First-principles data

compound & case & method & remark & result \\
\hline
cleavage of iodine from surface-bound SiBrI$_{2}$, with SiBrI and I both staying adsorbed, on tetragonal WSi$_{2}$(112) terminated by silicon & - & r2SCAN+rVV10//rev-vdW-DF2 & the same calculation in rev-vdW-DF2 missed its lab check & barrier height from the adsorbed reactant to the transition state 0.03 eV \\
amorphous InGaZnO$_{4}$ generated with a cooling rate of 270 K/ps & O atom (bonded to 2 Ga and 1 Zn; 3.31 Å from the defect) at interstitial H (charge -1; as H on metal; nearest metals Zn at 1.6 Å, Zn at 1.8 Å, In at 2.7 Å, Zn at 3.2 Å and Zn at 3.6 Å) & HSE06 on r2SCAN geometries & such values missed their lab check; a learned potential made the glass; the structure isn't a minimum in HSE06; usually not the lowest form at this charge & ¹⁷O QCC (C_Q) 4.99 MHz \\